At the LDA level, AgC2S2O6F6 (P-1) (remark: doubtful: it includes the strain energy of another functional's geometry) shows an enthalpy of formation of -1.42 eV per atom.
According to r²SCAN+SOC, a (10-10)-oriented surface of Y3RhPd2Sn3 (P-62m) (13.0 Å thick film) has a mean density of states in a window of roughly ±0.2 eV centred on EF of 0.502 states/eV per atom.
According to r²SCAN, a (101)-oriented surface of Ti3Mo2Zn (P4/mmm) (9.0 Å thick film) has a theoretical bandgap energy of 0.00 eV.
According to HSE06, a (100) film of Ca2AgIn (about 10 Å thick ({110} on the underlying cubic axes)) (remark: doubtful) has a mean density of states in a window of roughly ±0.2 eV centred on EF of 0.582 states/eV per atom.
At the SCAN+rVV10 level, Ta6Ru7 (R-3m) shows a mean density of states in a window of roughly ±0.4 eV centred on EF of 1.088 states/eV per atom.
According to WC, the (100) surface of KTlSe2 (I4/mcm) (12.0 Å film) has a theoretical bandgap energy of 1.34 eV.
According to MACE-MPA-0 (machine-learned potential), Ga_Zn in BaSr4Zn (P4/mmm) (substituted fraction x = 1/4) has a substitution energy of -0.41 eV.
According to MS-B86bl, Mg5Y6Bi (Immm) has a mean density of states in a window of roughly ±0.4 eV centred on EF of 0.770 states/eV per atom.
According to HSE06, MnPd8 (I4/mmm) has a mean density of states in a window of roughly ±0.2 eV centred on EF of 0.442 states/eV per atom, an electron spin polarization in an energy window around EF of -56.79 % and a max. atomic spin moment ms of 4.392 Bohr magnetons.
According to SevenNet-l3i5 (machine-learned potential), LaNiSiN (P4/nmm) has an average volume per atom of 15.5 Å^3/atom.
At the vdW-DF-C09 level, a sheet of Hf4ZrS5Se5 (Cm) (2 layers) (remark: doubtful) shows a CBM depth below vacuum of 5.12 eV.
According to HSE06, a (11-20)-oriented surface of MgVN2 (R-3m) (5.8 Å thick film) has a VBM depth below vacuum of 3.65 eV.
At the optB86b-vdW level, Hf2PSe2 (R-3m) (remark: doubtful: it includes the strain energy of another functional's geometry) shows an enthalpy of formation of -1.35 eV per atom.
According to WC, Lu_Ce in CeNi2Al3 (P6/mmm) (substituted fraction x = 1/6) has a mean density of states in a window of roughly ±0.4 eV centred on EF of 1.300 states/eV per atom.
According to vdW-DF3-opt2, Zn_Sn^0 in RuZnSn4 (I4/mcm) (24-atom supercell, referenced to the pure elements) (remark: doubtful: it includes the strain energy of another functional's geometry) has an energy of formation of 0.00 eV.
At the HSE06 level, V_Mg^0 in Mg2HfO4 (Fd-3m) (28-atom supercell, referenced to the pure elements) (remark: doubtful: it includes the strain energy of another functional's geometry) shows an energy of formation of 10.14 eV.
According to r²SCAN+rVV10, a neutral H vacancy in Na3TeH (Pm-3m) (40-atom cell) has a total magnetization of the cell of 1 Bohr magnetons and a max. atomic spin moment ms of 0.017 Bohr magnetons.
At the LDA level, a (100)-oriented surface of VAu3 (P4/nmm) (9.3 Å thick film) shows a mean density of states in a window of roughly ±0.2 eV centred on EF of 0.480 states/eV per atom.
At the SevenNet-0 (machine-learned potential) level, VCr2Co5 (I4/mmm) shows an incompressibility of 175 GPa.
At the r²SCAN level, V_Ba^0 (site 1 of 2) in Ba2RuAlO6 (R-3m) (simulation box of 40 atoms) (remark: not the ground state) shows a max. atomic spin moment ms of 1.599 Bohr magnetons.
According to optPBE-vdW, As_P in SrMgPd5P2 (P4/mmm) (substituted fraction x = 1/8) has a mean density of states in a window of roughly ±0.4 eV centred on EF of 0.366 states/eV per atom.
According to SCAN, W_V in tetragonal LaVO4 (I4_1/amd) (25% W substitution) has a total magnetization of the cell of 0.926 Bohr magnetons and a max. atomic spin moment ms of 0.299 Bohr magnetons.
According to PBEsol, V_Ba^0 in BaMg2S3 (Immm) (simulation box of 30 atoms) (remark: doubtful: the moment doesn't fit the electron count, so bands are partly filled on this k-mesh) has a total magnetization of the cell of 0.898 Bohr magnetons and a max. atomic spin moment ms of 0.070 Bohr magnetons.
According to r²SCAN+SOC, Ti_Zr in ZrPdAs (P31m) (substituted fraction x = 1/9) (remark: doubtful: it includes the strain energy of another functional's geometry) has a substitution energy of 0.68 eV.
According to LDA, V_Cu^0 in Ir3Cu (P4/mmm) (simulation box of 32 atoms) has a mean density of states in a window of roughly ±0.4 eV centred on EF of 0.847 states/eV per atom.
At the HSE06 level, v_Rh^0 (14-fold site) in Mg2VRh5B2 (P4/mbm) (40-atom supercell, referenced to the pure elements) (remark: doubtful: it includes the strain energy of another functional's geometry) shows an energy of formation of 2.82 eV.
At the r²SCAN level, V_Cu^0 in MgScNiCu (F-43m) (32-atom supercell, referenced to the pure elements) shows an energy of formation of 0.67 eV.
According to r²SCAN, the (010) surface of NiAu5In4 (C2/m) (8.0 Å film) has a ⟨dNN⟩ of 2.675 angstrom, a height difference between the highest and lowest nuclei in the film of 6.432 angstrom and a shortest interatomic contact of 2.559 angstrom.
At the PBEsol level, Al substituting for In (site 2 of 2) in Au15AgIn4 (P4/mmm) (1 in 8) shows a lattice parameter a of 4.149 angstrom, a length of lattice vector c of 20.41 angstrom, an average nearest-neighbor distance at the 12-coordinate dopant site of 2.873 angstrom and a relative change in volume per atom of -0.776 %.
According to r²SCAN+rVV10, Re_In in Bi2Te3-type In2Te3 (substituted fraction x = 1/14) has a mean density of states in a window of roughly ±0.4 eV centred on EF of 0.314 states/eV per atom.
According to r²SCAN-L, MgNi6Ga8 (R-3) has a mean density of states in a window of roughly ±0.4 eV centred on EF of 0.334 states/eV per atom.
At the r²SCAN+D3(BJ) level, Sb substituting for Se in Ta3ReS6Se2 (Cm) (1 in 4) shows a lattice parameter a of 6.555 angstrom, a unit-cell parameter b of 25.90 angstrom, a length of lattice vector c of 3.246 angstrom, an average nearest-neighbor distance at the 3-coordinate dopant site of 2.888 angstrom and a relative change in volume per atom of 1.968 %.